Calculated properties

According to MACE-MPA-0 (machine-learned potential), MoNiSi$_4$ (space group R$\bar{3}$m) (remark: doubtful: it relaxed to a cell whose proportions differ from the given one's by over 8%) has a lowest zone-center optical phonon frequency (negative if imaginary) of 70.84 1/cm.